Simulation summary

DFT (r2SCAN) run on Ta2Y3La2O12 (C2/m) finished: mean bond length at the La site for 6-fold coordination = 2.452 Å, mean bond length at the Y site for 6-fold coordination = 2.341 Å
DFT (r2SCAN) run on La3YSb2Se2 (Pm) finished: mean bond length at the La site for 6-fold coordination = 3.152 Å, mean bond length at the Y site for 6-fold coordination = 3.061 Å
DFT (PBEsol) run on Ga3LaO6 (Pc) finished: mean bond length at the La site for 6-fold coordination = 2.462 Å, mean bond length at the Ga site for 6-fold coordination = 2.029 Å